crystal, space group, functional, calculated Eg [eV]
rhombohedral ordered Mg0.5Cd0.5S, No. 160, HSE06@PBE, 2.89